{"compound": "Si(100)-(2×1) slab with one OH at the same end of every dimer in a row and one H at the opposite end", "system": "O atom (in a molecule with no bond to the surface; bonded to C; accepting an H bond from O) of intact adsorbed CF3COOH, surface concentration Γ = 0.85 nm⁻²", "method": "r²SCAN on r²SCAN+rVV10 geometries", "remark": "the surface is metastable, as it has a lower form; at best metastable, as a reacted form is lower", "initial-state Bader charge of O (no core hole) [e]": -1.21}
{"compound": "amorphous In-Ga-O with In:Ga = 2:1", "system": "O atom (neighbours Ga at 2.11 Å (which has 6 O), In at 2.12 Å (5 O), In at 2.18 Å (5 O), In at 2.31 Å (4 O); 3.44 Å from the defect) at an O vacancy holding one H (charge -1; as H on metal; the missing O was bonded to 2 In and 1 Ga; nearest metals In at 1.6 Å, Ga at 1.8 Å, In at 2.2 Å, In at 3.5 Å and In at 3.5 Å)", "method": "r²SCAN", "remark": "such values missed their lab check; a learned potential made the glass; it may ionize in a larger cell; metals trap two of the electrons, and in HSE06 such forms are almost never as stable as charge +1", "oxygen-17 quadrupolar coupling C_Q [MHz]": -2.39, "electric-field-gradient (EFG) asymmetry η": 0.82}